First-principles data

| Formula | Symmetry | Case | Functional | Result |
|---|---|---|---|---|
| KN₂O₂Zr₃(0001) surface | R3m | - | DFT (r2SCAN) | surface energy 0.35 J/m2 |
| Hf₂O₁₆Pa₃Y₃ | C222 | - | DFT (r2SCAN) | volume 12.6 Å³/atom |
| H₃MgNi₂ | Cmce | - | DFT (r2SCAN) | theoretical band gap 0.00 eV |
| Ba₂OSi₂Ti₂ | I4/mmm | - | DFT (r2SCAN) | formation energy -1.18 eV/atom |
| C₃Hf₂Zr₂ | C2/m | H at an interstitial site (Hᵢ) | DFT (r2SCAN) | binding energy of one added H atom 0.85 eV; volume that one added H atom takes up -0.4 Å³; change of the cell's net moment with one H atom added 0.00 μB |
| GaGe2Bi | I-42d | - | r2SCAN+rVV10 | density 6.48 g/cm³; energy above competing phases 107 meV/atom; cohesive energy 3.31 eV/atom; states at Fermi level 0.07 per eV per atom |
| Cd₃CuInS₅ | P1 | - | hybrid DFT (HSE06) | theoretical band gap 1.43 eV |
| lutetium oxide fluoride | R-3m | - | hybrid DFT (HSE06) | theoretical least direct gap 6.95 eV; theoretical band gap with spin-orbit coupling 6.87 eV |
| scandium orthotantalate | P2₁/c | - | r2SCAN+rVV10 | volume 11.8 Å³/atom |
| Be₈InTe₁₂Zn₃ | P1 | - | hybrid DFT (HSE06) | theoretical band gap 0.92 eV |
| Cd₁₆Ge₁₆HN₃₁ | P1 | - | r2SCANh | volume 13.1 Å³/atom |
| Be₂CuGaS₄ | I-4 | - | hybrid DFT (HSE06) | theoretical band gap 3.36 eV |